Simulation summary

Compound, Space group, System, Method, Remark, Result
β-N4Si3, -, "Ag_Si, spin magnetic moments of 4 and 3 μB in charge states +1 and 0, respectively", DD-r²SCAN + one-dimensional multiphonon theory with HSE06 coupling, "the spin is unsure; from an extrapolated curve; such values missed their lab check badly, and real capture can be far faster", "σ_p (direct multiphonon, 300 K, q = 0) 1.9e-15 cm²"
a-In–Ga–Zn–O with cation ratio In:Ga:Zn = 1:1:2, -, "O atom (bonded to 1 In and 3 Zn; 3.29 Å from the defect) at an O vacancy holding one H (charge -1; as H on metal; the missing O was bonded to 1 Ga and 2 Zn; nearest metals Ga at 1.8 Å, Zn at 2.0 Å, Zn at 2.6 Å, Zn at 3.2 Å and Zn at 3.7 Å)", HSE06 on r²SCAN geometries, "such values missed their lab check; a learned potential made the glass; it may ionize in a larger cell; metals trap two of the electrons, and in HSE06 such forms are almost never as stable as charge +1; includes a lasting rearrangement of the glass", ¹⁷O quadrupolar coupling constant C_Q 1.92 MHz
isolated neutral Fe–Ga atom pair, -, "head-on impact, CM-frame energies, lowest electronic state obtained", scalar-relativistic r²SCAN, not checked against measurements, distance of closest approach at 1 eV 1.781 Å; distance of closest approach at 3 eV 1.660 Å; distance of closest approach at 10 eV 1.458 Å; distance of closest approach at 30 eV 1.238 Å; distance of closest approach at 100 eV 0.983 Å; distance of closest approach at 300 eV 0.758 Å
a-In–Ga–Zn–O with cation ratio In:Ga:Zn = 4:1:1, -, "O atom (bonded to 3 In and 1 Zn at 1.97 to 2.16 Å), undefected host, quenched structure no. 3", LAK on r²SCAN geometries, such values missed their lab check; a learned potential made the glass, ¹⁷O quadrupolar coupling constant C_Q 1.97 MHz
low-density a-InGaZnO4 (ρ = 5.24 g/cm³), -, "In atom (with a share of the trapped electrons; neighbours O at 2.12, 2.27 and 2.35 Å; nearest metal Zn at 3.06 Å; 4.08 Å from the defect) at interstitial H (charge -1; as a hydroxyl; nearest metals Ga at 2.4 Å, Zn at 2.8 Å, In at 2.9 Å, Ga at 3.0 Å and Ga at 3.2 Å)", r²SCAN ΔSCF, "not checked against measurements; a learned potential made the glass; it may ionize in a larger cell; metals trap two of the electrons, and in HSE06 such forms are almost never as stable as charge +1; includes a lasting rearrangement of the glass; without the cell's charged background, about 0.2 eV higher per unit of positive charge", In 3d binding energy relative to the average for indium in the defect-free film -0.93 eV
a 5-atom Co cluster on monolayer 1T-HfS2, -, "lowest form found, unreacted with the surface", rev-vdW-DF2, the same calculation in r2SCAN+rVV10 missed its lab check; rests on an intact structure that is metastable against reacting with the surface; the program warned about an electronic state; the flat form isn't level, energy gain per atom on clustering of isolated adatoms (positive if clustering is favorable) -0.06 eV; E_(N−1) + E_1 − E_N (adsorbed clusters and isolated adatom) -0.15 eV; ΔE per atom relative to bulk metal 1.24 eV; binding energy per atom relative to free atoms (positive = bound) 3.93 eV; dissociation energy into adsorbed 3-atom and 2-atom clusters -0.03 eV
polar Pca2₁ ZrO2 containing Ca on 3.12% of cation sites together with compensating O-site vacancies on 1.56% of O sites, -, "(001)-oriented film, ε = 0% (biaxial), one Zr31CaO63 special quasirandom structure, monodomain, x1 along the long cell axis, x3 along P referenced to fluorite", LDA, not checked against measurements, elastic modulus C11 385 GPa; elastic modulus C22 380 GPa; elastic modulus C33 371 GPa; elastic modulus C23 132 GPa; elastic modulus C13 131 GPa; elastic modulus C12 163 GPa
a-In–Ga–Zn–O with cation ratio In:Ga:Zn = 2:1:2, -, "O atom (of a hydroxyl; neighbours In at 2.08 Å (which has 4 O), In at 2.15 Å (6 O); H at 0.985 Å; 0.98 Å from the defect) at interstitial H (charge +1; as a hydroxyl; nearest metals Ga at 2.4 Å, In at 2.4 Å, In at 2.7 Å, Zn at 2.8 Å and Zn at 3.0 Å)", r²SCAN, "not checked against measurements; a learned potential made the glass; without the cell's charged background, about 0.2 eV higher per unit of positive charge; with the core hole its sign may differ", "initial-state chemical shift of the O 1s binding energy from its mean in the defect-free film 0.40 eV; O 1s binding energy shift without final-state effects, relative to the same atom in the absence of the defect 1.29 eV"
NaCl-type GaN with B substituting 2.08% of the cations, -, "no applied stress, one SQS realization with cell contents Ga47BN48", HSE06 on r²SCAN+rVV10 geometries, this method missed its lab check, calculated bandgap (counting any defect levels) 2.1 eV
MgCl2(10-14) slab, -, "reaction Mg(CF3COO)* + Cl* → Mg vacancy + MgCl(CF3COO)(g) at a top Mg atom (originally bonded to 5 Cl), 1.56 nm^2 surface supercell", RPBE//r²SCAN+rVV10, not checked against measurements, E_des of the etch product 1.39 eV
reaction Cu(acac)2* → Cu(acac)* + acac* on Al-terminated θ-CuAl2(001) precovered with 3.8 CH3 per nm², -, "1.83 nm² cell, acac: acetylacetonate", harmonic transition-state theory on rev-vdW-DF2, "this method missed its lab check on clean surfaces' barriers; the barrier may be far too high, as the path may not begin at the reactant's lowest pose; the surface itself rearranges; the layer rearranges into a higher form than its reference, and a lower one may exist; the search may have missed a lower arrangement of the layer; an earlier saddle may be higher; may be too fast, as any rise to the separated fragments isn't counted", "log10 γ (reaction probability per gas-phase collision with the surface, no blocking by the layer, 300 °C) 0.0"
the gas-phase dissociative electron attachment e⁻ + La(iPrCp)3 → La(iPrCp)2 + iPrCp⁻, -, -, ωB97M-V//ωB97X-D3(BJ), not checked against measurements, thermochemical onset at 0 K 2.78 eV
GaAs, F-43m, "Lomer edge dislocation, Burgers vector 1/2⟨110⟩, line along ⟨110⟩, glide plane (001), core structure: 5/7 ring, dipole array with cores 20 Å apart", dielectric-dependent r²SCAN hybrid on r²SCAN geometries, not checked against measurements; the crystal between the cell's cores is strongly sheared, "average dislocation energy per unit length for the arsenic and gallium cores, core and elastic terms included 1.081 eV/Å"
"Cl/Ge(100), coverage 6.3 Cl nm⁻², adsorbed on the clean p(2×2) buckled-dimer reconstruction", -, "reaction HCl(g) → Cl(surface) + 1/2 H2(g), 1.28 nm^2 surface supercell", RPBE//r²SCAN+rVV10, r2SCAN+rVV10 missed its lab check on metals, mean energy of reaction for building up this coverage from zero -0.83 eV
CH2C adsorbed on Ir(111) precovered with 7.8 O per nm², -, 1.03 nm² cell, rev-vdW-DF2, -, nearest surface Ir distance from adsorbate C 2.00 Å; d(C–C) in the adsorbate 1.41 Å; adsorbate C–H bond length 1.09 Å
Ir on Zr's site in amorphous Ni50Zr50, -, mean over sites, r²SCAN, a learned potential made the glass, q_Bader(Ir) -1.52 e; atoms-in-molecules (AIM) volume of Ir 22.8 Å3; local magnetic moment of Ir 0.0 Bohr magnetons; separation of the iridium atom from its closest neighbor 2.56 Å
Ge-Ge bond cleavage by aqueous HF in the GeH(GeH3)(SiH3)-GeH3 cluster model of SiGe, -, "1 M etchant, +3 explicit H2O, direct reaction, no adduct formed", r²SCAN-D4/SMD//B3LYP-D4, this method missed its lab check; the change with temperature is unreliable; ωB97M-V's barriers for Ge and SiGe are far above those from measured etch rates, log10(k_Eyring/s⁻¹) per bond at 80 °C with 1 mol/L etchant -12.5
NTa, No. 187, B at a vacancy trap on the N sublattice, PBEsol on rescaled r²SCAN geometries, not checked against measurements, log10 of the vacancy concentration per host atom required to trap 50% of the B at 100 °C -95.4; log10 of the vacancy concentration per host atom required to trap 50% of the B at 400 °C -53.0; log10 of the vacancy concentration per host atom required to trap 50% of the B at 800 °C -33.3
gaseous TiF⁺, -, "triplet, cation of: titanium monofluoride", B2GP-PLYP-D3(BJ)//ωB97X-D3(BJ), "the singlet is spin-contaminated, so the true gap is probably about twice this", ΔE_elec(singlet − triplet) 0.41 eV
gaseous TaH3Cp2, -, partial pressure 10 Pa in 100 Pa of N2, unimolecular rate theory on ωB97M(2)//PBE0-D3(BJ), "the same calculation in ωB97M-V missed its lab check on main-group rates; the fastest channel needs a change of spin, so may be far slower", "common logarithm of the upper bound to the total one-step unimolecular thermal decomposition rate in s⁻¹ at 100 °C -1.7; common logarithm of the upper bound to the total one-step unimolecular thermal decomposition rate in s⁻¹ at 200 °C 2.4; common logarithm of the upper bound to the total one-step unimolecular thermal decomposition rate in s⁻¹ at 300 °C 5.0; common logarithm of the upper bound to the total one-step unimolecular thermal decomposition rate in s⁻¹ at 400 °C 6.2; T(k_tot,upper = 0.01 s⁻¹) for one-step unimolecular decomposition 95 °C"
gas-phase reaction Sc(SMe)3 → Sc(SMe)2 + SMe, -, -, a collision-limit estimate on ωB97M-V//PBE0-D3(BJ), not checked against measurements, "upper-bound log10 k(p→∞) at 200 °C, with k in s⁻¹ -21.4; upper-bound log10 k(p→∞) at 300 °C, with k in s⁻¹ -14.4; upper-bound log10 k(p→∞) at 400 °C, with k in s⁻¹ -9.5"
the aqueous equilibrium [Ti(OH)4(H2O)2] + C3H7NO2 ⇌ [Ti(C3H6NO2)(OH)3(H2O)] + 2 H2O, -, "ligand, in any protonation state: L-alaninate", ωB97M-V/SMD//B3LYP-D4 with no outer waters, "not checked against measurements, and ωB97M-V/SMD's mean absolute error on binding constants is 8.1 log units", base-10 logarithm of the equilibrium constant at 25 °C 8.7; standard Gibbs free energy change for the reaction at 25 °C -49.4 kJ mol⁻¹
SSn3Zr5, No. 193, structure optimized with r2SCAN, PBEsol + Boltzmann transport with a constant mean free path, the same calculation in r2SCAN missed its lab check; a component's sign depends on the scattering that is assumed; so anisotropic that a polycrystal's value can lie far from the mean, "ordinary R_H at 295 K (H ∥ a, low-field limit, negative if electron-like) -1.13 ×10⁻¹⁰ m³/C; weak-field ordinary Hall constant at 295 K for a c-axis field (positive if hole-like) 0.658 ×10⁻¹⁰ m³/C; ordinary Hall effect (OHE) coefficient averaged over orientations at 295 K (weak field, negative for electrons) -0.534 ×10⁻¹⁰ m³/C"
charge-compensated Sc-doped tetragonal HfO2 (P42/nmc) with Sc on 12.5% of cation sites and vacancies on 3.12% of O sites, -, "in-plane lattice fixed to the polar phase's (001) plane at -2% biaxial strain, most stable orientation of this phase, one Hf28Sc4O62 special quasirandom structure", LDA, not checked against measurements, shortest lattice parameter of the pseudocubic cell 4.887 Å; intermediate axis length of the pseudocubic unit cell 5.051 Å; longest pseudocubic lattice parameter 5.089 Å